Simulation summary

r2SCAN+rVV10 predicts that MgHg2S3 (space group Imm2) (at 300 K) has a phonon frequency below which 50% of the heat is carried of 73 cm^-1 and a phonon frequency below which 90% of the heat is carried of 153 cm^-1.
r²SCAN gives coesite (SiO2) (evaluated at temperature T = 300 K) a phonon frequency below which 50% of the heat is carried of 79 cm^-1 and a phonon frequency below which 90% of the heat is carried of 324 cm^-1.